{"compound": "Cu₂InScO₄", "space_group": "P3̄m1", "method": "r2SCANh", "theoretical band gap E_g [eV]": 1.64}